Calculated properties

Compound, Symmetry, System, Method, Remark, Result
isolated neutral Os–Tl atom pair, -, "pair potential normalized to the Coulomb repulsion of the bare nuclei, lowest electronic state obtained", scalar-relativistic r²SCAN, not checked against measurements, screening function (0.45 Å apart) 0.0409; screening function (0.5 Å apart) 0.0315; screening function (0.6 Å apart) 0.0196; screening function (0.7 Å apart) 0.0127; screening function (0.8 Å apart) 0.00849; screening function (0.9 Å apart) 0.00575
atomic hydrogen on the (111) surface of ferromagnetic nickel, -, "least strongly bound atom of the H adlayer (10.5 nm⁻², 5 per cell), lowest-energy site, other adatoms remaining on the surface", rev-vdW-DF2, -, height of H above the clean surface's top atoms 0.94 Å; distance from H to the nearest Ni 1.69 Å; distance from H to the nearest other H of the layer 2.56 Å; Bader charge of H -0.20 e; change in the slab's magnetic moment -2.3 μB
pre-reactive complex of the gas-phase protonolysis reaction Hf(N(CH3)2)4 + N2H4 -> Hf(N(CH3)2)3(NH2NH) + HN(CH3)2, -, in the singlet electronic state, ωB97M-V//ωB97X-D3(BJ), not checked against measurements, enthalpy at 298 K relative to the separated reactants -58.7 kJ/mol
SiC, F-43m, "F interstitial at the perfect screw (0°) dislocation, Burgers vector 1/2⟨110⟩, line along ⟨110⟩, core structure: glide set, reconstructed with a double period, one defect per 12.3 Å of line", dielectric-dependent r²SCAN hybrid on r²SCAN geometries, the same calculation in r2SCAN missed its lab check in Si, "binding energy to the dislocation (positive if they attract, charge +1) 6.28 eV"
Zr, P6_3/mmc, "Be diffusing by the vacancy mechanism, on the Zr sublattice, in a pair with one Zr vacancy", r2SCAN, not checked against measurements, migration barrier (within the (001) plane) 1.00 eV; upper bound on the migration barrier (in all three dimensions) 1.07 eV; top of the highest hop in which the guest moves (above the lowest guest-vacancy pair) 1.00 eV; solute-vacancy binding energy (positive if they attract) 0.01 eV
SiH3Cl* dissociation into SiH2Cl* and H* on Si-terminated NbSi2(10-12) with 6.5 preadsorbed Br atoms per nm², -, lateral cell area: 1.53 nm², optB88-vdW//rev-vdW-DF2, "the same calculation in rev-vdW-DF2 missed its lab check on clean surfaces' barriers; the surface itself rearranges; the layer rearranges into a higher form than its reference, and a lower one may exist; getting through the layer probably has a higher barrier; it binds differently on the clean surface", "energy of the transition state less that on the clean surface, both relative to the gas 1.39 eV"
"bare (010) surface of NiSi (space group Pnma, b < a and b < c)", -, "O atom (bonded to C, and to Si of the surface) of intact adsorbed HCHO, adsorption density 0.89 nm⁻²", PBEsol ΔSCF on r²SCAN+rVV10 geometries, "not checked against measurements; the thin slab distorts; the surface is metastable, as it has a lower form", "core-level O 1s binding-energy shift (relative to O bonded to C in gaseous HCHO, after adding the adsorbate-free surface's work function) -3.67 eV"
"one Sr atom on free-standing monolayer 1H-MoS2 with a 21.8° tilt boundary of pentagons and heptagons, with S-S bonds", -, -, r²SCAN+rVV10, not checked against measurements, barrier to pass through the sheet from where it lands 4.75 eV
HF/H3O⁺ attack on the Si-N bond of SiF2-NH in the cyclic Si3N4 model cluster SiF2NH(SiH2NH)2 in aqueous solution, -, "associative reaction path, 1 M etchant as a preformed complex, 3 added explicit waters", B3LYP-D4/C-PCM, this method missed its lab check; ωB97M-V's Si-N barriers are far below those from measured etch rates, Gibbs energy rise at 25 °C (between the two points that set ωB97M-V's barrier) 30.4 kJ/mol
single Y atom adsorbed on TiN(111) with a complete O overlayer at the bulk-continuation N sites, -, -, transition-state theory on RPBE with r²SCAN+rVV10's prefactor, the same calculation in r2SCAN+rVV10 missed its lab check on barriers; an idealized termination, rate per path of hopping in the easiest direction (25 °C) 0.13 s⁻¹; rate per path of hopping in the easiest direction (100 °C) 74 s⁻¹; rate per path of hopping in the easiest direction (250 °C) 100000 s⁻¹; rate per path of hopping in the easiest direction (400 °C) 5.4e+06 s⁻¹
amorphous HfO2 with 6.7 OH per nm², -, "band of the O-H stretch of hydrogen-bonded OH bonded to two Hf (the higher in wavenumber of 2 such; one mode per cell) at the reacting site after the step O-HfCl3* + H2O → O-HfCl2(OH)* + HCl (earlier: HfCl4 binds at O-H and loses Cl as HCl), 1.2 nm² cell", rev-vdW-DF2, "one small patch, and a learned potential made the glass; the product may have lower forms", mean length of the stretching bonds 0.988 Å
clean aluminum (111) surface, -, "ordered monolayer of the thiol C7H8S (R-SH → RS* + ½ H2, R = benzyl)", r²SCAN+rVV10 on rev-vdW-DF2 geometries, "not checked against measurements; a thicker slab binds a little more weakly; a small difference, which magnifies errors", "reaction energy per added molecule (on going from 3.63 to 4.15 per nm², negative if favourable) -1.4 eV; reaction energy per added molecule (on going from 4.15 to 4.84 per nm², negative if favourable) -1.5 eV"
amorphous InGaZnO4 (cooled at 3 K/ps), -, "O vacancy with one H 2.5 Å away (charge 0; as H on metal; the missing O was bonded to 3 In; the metals nearest to the vacant site are In at 2.1 Å, In at 2.1 Å, In at 2.2 Å, Zn at 2.9 Å and Ga at 3.5 Å)", HSE06 on r²SCAN geometries, not checked against measurements; a learned potential made the glass; it may ionize in a larger cell; this form is never the stable one in HSE06, "standard deviation of the whole ESR pattern from In, Ga and H hyperfine splittings 165.5 mT; standard deviation of the whole ESR pattern from In, Ga and H hyperfine splittings (without the nucleus that adds most) 105.8 mT; participation ratio of the spin (as a share of a cell of about 170 atoms) 0.080"
first transition state in water for Si-N bond scission in the SiN cluster model Si(NH2)3-NH2 by H3PO4 in combination with H3O⁺, -, "3 further explicit waters, etchant at 1 mol/L, its parts already together, associative path; at this point: Si-O forms", B3LYP-D4/C-PCM, -, magnitude of the imaginary frequency 110 cm-1; Si-O distance (forming bond) 2.991 Å; angle between the forming bond and the bond to the leaving group 70 degrees
transition state of the gas-phase protolysis Pt(MeCp)(CH3)Cl2 + HCl → Pt(MeCp)Cl3 + CH4, -, "spin multiplicity 1, reaction step 1/2", ωB97X-D3(BJ), -, H-C distance (bond that the reaction forms) 1.23 Å; H-C Mayer bond order (bond that the reaction forms) 0.56
monoclinic ZrO2, P2_1/c, "pair made of F substituting for O and C substituting for O, charge 0, spin 1/2, on the O site with 4 Zr at a mean 2.21 Å and the O site with 3 Zr at a mean 2.09 Å, about C1 symmetry, nucleus: Zr with 6 O at 2.07 to 2.33 Å and 1 C at 2.20 Å, 2.2 Å from the atom with the most spin", DD-PBE0 on HSE06 geometries, this charge is never the stable one, net spin on the atom (in its Voronoi cell) 0.004 electrons